{"formula": "Σ5 (001) twist bicrystal of bcc Mo with Cu at the interface", "case": "1.01 solute atoms/nm²", "xc": "r2SCAN", "remark": "this method missed its lab check", "segregation energy from its most stable site in bulk Mo (negative if bound) (most stable site) [eV]": -0.89}
{"formula": "O diffusion along the coincidence interface of Mo(110) with N-terminated wurtzite AlN(000-1)", "case": "6:5 supercell match, relative rotation 19.5°, with the strain (1.4% and -0.6%) applied to AlN", "xc": "PBEsol", "remark": "the same calculation in r2SCAN missed its lab check; an idealized interface", "segregation energy from its most stable site in bulk Mo (negative if bound) [eV]": -2.29}